According to r2SCAN+rVV10, the reaction SiH3CH3(g) → SiH2CH3* + H* (dissociative adsorption) at the two atoms of one dimer (bare Ge and bare Ge) on clean Si(001)-2×1 (2.36 nm² cell) has a length of the new Si-Ge bond in the product of 2.38 Å and a length of the new H-Ge bond in the product of 1.54 Å.